DFT results

bare Ru(0001) surface, reaction HfCp(NMe2)3 → C11H22HfN3* + H* (by C-H scission; HfCp(NMe2)3 = (cyclopentadienyl)tris(dimethylamido)hafnium) at a full inhibitor layer of CF3COOH (bound by CF3COOH → C2O2F3* + ½ H2; 6.3 per nm²), 1.57 nm² cell / rev-vdW-DF2//r2SCAN+rVV10 (remark: not checked against measurements; from a constrained structure, not a true saddle; the adsorbed precursor is ionized, so this holds only at about one per cell; the inhibitors move aside, over an unknown barrier) / activation barrier (from the adsorbed state) 5.66 eV
transition state of the gas-phase protolysis CoCp2 + HI → CoCpI + CpH, doublet path, step 1 of 2 / ωB97X-D3(BJ) / H-C distance (bond that the reaction forms) 1.35 Å / H-C Mayer bond order (bond that the reaction forms) 0.44
O on an outer site of S in free-standing monolayer TiS3 / r2SCAN+rVV10 / most stable charge with Fermi level in mid gap 0.00 e
N-site-doped GaN (P63mc, [Ge]/([Ge]+[N]) = 6.25%, N_Ge = 2.7×10²¹ cm⁻³), periodic array of neutral dopants, at the undoped r2SCAN lattice, no spin-orbit coupling / HSE06 on r2SCAN geometries (remark: not checked against measurements) / theoretical band gap of the undoped host 3.199 eV
amorphous Si3N4 film surface with NH2 and NH site densities of 4.3 and 4.3 nm⁻², respectively, reaction [C2H3O2]* + Mo(NtBu)2(NMe2)2 → NMe2* + [C2H3O2]Mo(NtBu)2(NMe2) (Mo(NtBu)2(NMe2)2 = bis(tert-butylimido)bis(dimethylamido)molybdenum) at a full inhibitor layer of acetic acid (bound by AcOH + NH2* → C2H3O2* + NH3; 4.3 per nm²), less one molecule per cell,, 1.16 nm² cell / ωB97M-V//r2SCAN+rVV10 (remark: not checked against measurements; an unconfirmed saddle; its edge-sharing tetrahedra may be unusually reactive; one patch of a glass that a learned potential made; the slab has a lower form) / transition-state energy (relative to the separated reactants) 1.02 eV / activation barrier (from the adsorbed state) 2.13 eV
gaseous AsH2(vinyl)⁺, doublet, cation of: vinylarsine / ωB97X-D3(BJ) / zero-point energy 1.587 eV / lowest harmonic wavenumber 225 cm-1 / highest harmonic wavenumber 3262 cm-1
AlN (amorphous), reaction Al-N + H2 → Al-H + H-N of one molecule with one Al-N bond, at one 1.79 Å bond picked for a low product, with the attacked Al bonded to 4 N, and the leaving N to 3 Al at angles of 107° and 136° to the bond, in the product / r2SCAN+rVV10 (remark: a learned potential made the glass; other bonds change too; the attacked bond doesn't fully break) / Bader charge of the attacked Al 2.42 e / Bader charge of the leaving N -1.99 e / Bader charge of the molecule's attacking H -0.82 e / Bader charge of the transferred H 0.36 e
the reaction CCCCC* → CCCC* + C* on Al-terminated Al3Ta(110) / harmonic transition-state theory on rev-vdW-DF2 (remark: this method missed its lab check on barriers) / log10 of the forward rate constant in s⁻¹ (200 °C) -0.7 / log10 of the forward rate constant in s⁻¹ (300 °C) 1.6 / log10 of the forward rate constant in s⁻¹ (400 °C) 3.2 / log10 of the backward rate constant in s⁻¹ (300 °C, per site at unit coverages) 8.6
loss of one O atom from adsorbed WO2F2 to the surface, forming WOF2* and O*, on Si-terminated WSi2(112) in the tetragonal phase / harmonic transition-state theory on rev-vdW-DF2 (remark: this method missed its lab check on barriers) / log10 of the forward rate constant in s⁻¹ (200 °C) -0.3 / log10 of the forward rate constant in s⁻¹ (300 °C) 2.0 / log10 of the forward rate constant in s⁻¹ (400 °C) 3.5 / log10 of the reaction probability per collision from the gas (300 °C) 0.0
bixbyite indium sesquioxide (Ia-3), substitutional fluorine on the oxygen site, charge +1, atom: O with 4 In at 2.17 to 2.24 Å and 1 F at 2.76 Å, 2.8 Å from the defect / PBEsol ΔSCF on r2SCAN geometries (remark: such values missed their lab check) / core-level O 1s binding-energy shift (relative to the perfect crystal) 0.57 eV
InGaZnO4 (amorphous, low density, 5.53 g/cm³), Ga atom (bonded to 4 O; 2.74 Å from the defect) at interstitial H (charge -1; as a hydroxyl; nearest metals Ga at 2.4 Å, In at 2.6 Å, In at 2.7 Å, Ga at 2.7 Å and Ga at 2.9 Å) / LAK on r2SCAN geometries (remark: such values missed their lab check; a learned potential made the glass; metals trap two of the electrons, and in HSE06 such forms are almost never as stable as charge +1; the sign means little, as η is near 1) / quadrupole coupling C_Q of ⁷¹Ga 13.2 MHz
Ta2N (P-31m), Li migration by the vacancy mechanism, on Ta's site, paired with a vacancy of Ta, rich limits set by the pure elements or spontaneous vacancies, ignoring other compounds / RPBE on r2SCAN geometries (remark: the same calculation in r2SCAN missed its lab check; diffusion in real samples may be far faster) / activation energy of diffusion with equilibrium vacancies (Ta-rich) 5.43 eV / activation energy of diffusion with equilibrium vacancies (N-rich) 4.26 eV
regular Si-O bond near the interface of SiO2 on Si0.75Ge0.25(001) strained to Si, 0.6 Å into the Si0.75Ge0.25 from interface 1, total charge 0, reaction: Si-O + H2 → Si-H + H-O / HISS (remark: one path at one site in one model; the reactants have a lower arrangement; not checked against measurements) / energy of the initial state relative to the neutral site alone and H2 in the gas 0.28 eV
metallic rhodium (Fm-3m), self-supporting film (orientation (110), thickness 1.21 nm), 9 atomic layers, with 9.8 Cl atoms/nm² adsorbed in an ordered layer on the top face / r²SCAN (remark: this method missed its lab check on elements' work functions; magnetic here, unlike the bulk, perhaps spuriously) / work function (mean of the top and bottom faces) 4.94 eV
NaSnS2 (R-3m), r2SCAN structure / r2SCAN + spin-orbit coupling + Boltzmann transport with a constant mean free path (remark: the same calculation in r2SCAN missed its lab check; the lattice has imaginary phonons at 295 K in one or more functionals; so anisotropic that a polycrystal's value can lie far from the mean) / apparent carrier density from the size of the mean Hall coefficient at 295 K 6.30 ×10²² cm⁻³ / Hall mobility at 295 K per nm of mean free path 0.481 cm²/(V s)
amorphous In-Ga-Zn oxide (In:Ga:Zn = 1:1:4), O atom (bonded to 1 In and 2 Ga at 1.83 to 2.18 Å), defect-free, quenched sample 4 / LAK on r2SCAN geometries (remark: such values missed their lab check; a learned potential made the glass) / quadrupole coupling C_Q of ¹⁷O 4.54 MHz
tungsten semicarbide (P-31m) / PBEsol on rescaled r2SCAN geometries / formation energy -0.07 eV per atom [experiment: W2C (phase not stated): formation enthalpy -0.091064 eV/atom (298 K)]
S_Al defect 4.7 Å below the Al(111) surface / BEEF-vdW on rescaled rev-vdW-DF2 geometries (remark: the same calculation in rev-vdW-DF2 missed its lab check on pure metals) / substitution energy (S taken from gaseous H2S minus H2, Al returned to solid Al) 0.60 eV
gas-phase reaction Ti(NMe2)3(OEt) → TiH(NMe2)3 + MeCHO / ωB97M(2)//PBE0-D3(BJ) (remark: not checked against measurements) / reaction enthalpy at 298 K 224.0 kJ/mol
clean Si-Co-Si trilayer-terminated CoSi2(111), Cl atom (in CH3AlCl; bonded to Al, and to Si of the surface) of reacted AlMe2Cl (split into CH3AlCl (on Co and Si) and CH3 (on Si)), coverage 0.91 per nm² / r2SCAN ΔSCF on r2SCAN+rVV10 geometries (remark: its lab check passed, but had no case like this; other products may be lower) / core-level Cl 2p3/2 binding energy (from the Fermi level, calibrated to one measured line) 199.07 eV
gas-phase reaction RhCp(C2H4)2 + H2 → RhH(C2H4)2 + CpH / transition-state theory on r2SCAN-D4//PBE0-D3(BJ) (remark: not checked against measurements; the saddle lies below the separated products; oxidative addition wasn't searched) / log10 of the rate per molecule in s⁻¹ under 100 Pa of the co-reactant (200 °C) -12.4 / log10 of the rate per molecule in s⁻¹ under 100 Pa of the co-reactant (300 °C) -9.6 / log10 of the rate per molecule in s⁻¹ under 100 Pa of the co-reactant (400 °C) -7.6
bond-breaking step that turns adsorbed PH3 into adsorbed PH2 plus hydrogen adatom on Al/Ni-terminated NiAl(110) / harmonic transition-state theory on optB88-vdW//rev-vdW-DF2 (remark: the same calculation in rev-vdW-DF2 missed its lab check on barriers) / log10 of the forward rate constant in s⁻¹ (200 °C) 8.9 / log10 of the forward rate constant in s⁻¹ (300 °C) 9.5 / log10 of the forward rate constant in s⁻¹ (400 °C) 9.9 / log10 of the backward rate constant in s⁻¹ (300 °C, per site at unit coverages) 7.9 / log10 of the reaction probability per collision from the gas (300 °C) 0.0
removal of one chlorine atom from an isolated TiCl4(CO) molecule to leave TiCl3(CO) / PBE0-D3(BJ)//ωB97X-D3(BJ) (remark: not checked against measurements) / bond dissociation energy at 0 K 3.25 eV
reaction Ru(chd)(CO)3(g) + 6 AlH3(N(CH3)3)(g) → RuAl6(s) + C6H6(g) + 6 N(CH3)3(g) + 3 CO(g) + 10 H2(g), chd: 1,3-cyclohexadiene / CCSD(T) with measured sublimation enthalpies and rev-vdW-DF2's formation energy of the solid / reaction enthalpy at 298 K 0.06 eV
hafnium dioxide (Pca21), substitutional boron on the oxygen site, on the 4a site with 3 Hf + 1 O neighbours at a mean 2.21 Å, with the pure elements as reservoirs / HSE06 (remark: an unsure finite-size correction; not checked against measurements) / formation energy with Fermi level in mid gap 5.64 eV / most stable charge with Fermi level in mid gap 5 e / formation energy with Fermi level at valence band top (charge +5) -9.54 eV
dissociation of adsorbed SiH2I2 into adsorbed SiHI2 and an adsorbed H atom on Ni-terminated δ-Ni2Si(100) (axes b < a < c) / harmonic transition-state theory on rev-vdW-DF2 (remark: this method missed its lab check on barriers; it probably has a faster way to split) / log10 of the backward rate constant in s⁻¹ (300 °C, per site at unit coverages) 8.7 / log10 of the reaction probability per collision from the gas (300 °C) 0.0
SiCl3* → SiCl2* + Cl* on Si-terminated TiSi(210) (b < c < a) / optB88-vdW//rev-vdW-DF2 (remark: not checked against measurements) / reaction energy (each species adsorbed separately) -0.14 eV
Si–N bond-breaking reaction between HF and Si(NH2)3-NH2 (silicon nitride in the cluster approximation) under aqueous conditions, 3 further explicit waters, etchant at 1 mol/L, associative path / ωB97M-V/C-PCM//B3LYP-D4 (remark: this method missed its lab check) / Gibbs energy of the reactant complex relative to the separated reactants (25 °C) 13.2 kJ/mol / Gibbs energy of the first transition state relative to the separated reactants (Si-F forms, 25 °C) 18.0 kJ/mol / Gibbs energy of the intermediate relative to the separated reactants (adduct, 25 °C) -35.7 kJ/mol / Gibbs energy of the second transition state relative to the separated reactants (Si-N breaks, 25 °C) -22.2 kJ/mol / Gibbs energy of the product complex relative to the separated reactants (25 °C) -93.0 kJ/mol
OH-terminated α-cristobalite SiO2(101) bearing 4.9 single Si–OH groups per square nanometer, surface O atom (bonded to H and Si, and to La of the adsorbate; 0.1 Å above the adsorbate-free surface's top heavy atom) beside the adsorbed product of the step La-O-H* + HfCl4 → La-O-HfCl3* + HCl (earlier: LaCp3 binds at O-H and loses Cp as CpH, then H2O replaces the grafted group's Cp with OH, releasing CpH (twice)), coverage 0.61 per nm² / r2SCAN ΔSCF on r2SCAN+rVV10 geometries (remark: its lab check passed, but had no case like this; the product may have lower forms) / core-level O 1s binding energy (from the vacuum level of the adsorbate-free surface, calibrated to one measured line) 539.13 eV / core-level O 1s binding-energy shift (relative to the substrate's own line) 1.16 eV / initial-state part of the O 1s shift (relative to the substrate's own line) 0.76 eV / final-state (screening) part of the O 1s shift (relative to the substrate's own line) 0.40 eV
4H-silicon carbide, substitutional nickel on the silicon site, on the hexagonal site of Si, net spin 2 μB at charge 0 and 3 μB at charge -1 / HISS (remark: such values missed their lab check) / emission width at 0 K (electron capture at charge 0) 0.36 eV / emission width at 0 K (hole capture at charge -1) 0.35 eV
near-interface Si dangling bond with three Si back-bonds at Si2N2O/Si(001), 1.0 Å into the Si from interface 2, total charge -1, reaction: Si-H → H in one of that atom's back bonds / r²SCAN (remark: one path at one site in one model; a carrier stays in the bands, so the reacting atoms have another charge; only H's modes are counted; the same calculation in HSE06 missed its lab check) / zero-point correction to the forward barrier (with hydrogen) -0.063 eV / zero-point correction to the forward barrier (with deuterium) -0.044 eV / zero-point correction to the reverse barrier (with hydrogen) -0.028 eV / zero-point correction to the reverse barrier (with deuterium) -0.020 eV / zero-point correction to the reaction energy (with hydrogen) -0.035 eV / zero-point correction to the reaction energy (with deuterium) -0.025 eV
H-terminated Si0.5Ge0.5(100)-(2×1) (one H per dimer atom), reaction Ge2H6 → GeH3* + GeH3* (opening one of the surface's Si-Ge bonds), 1.22 nm² cell, gas at 10 Pa / transition-state theory on rev-vdW-DF2//r2SCAN+rVV10 (remark: this method missed its lab check on sticking probabilities; a lower path may exist; one random arrangement of the alloy; the product can fall back, so it assumes a further step that takes 1 s; with estimated vibrations) / log10 of the net rate per site in s⁻¹, ignoring competing reactions (150 °C) -26.4 / log10 of the net rate per site in s⁻¹, ignoring competing reactions (250 °C) -23.8 / log10 of the net rate per site in s⁻¹, ignoring competing reactions (350 °C) -22.0 / log10 of the net rate per site in s⁻¹, ignoring competing reactions (450 °C) -20.7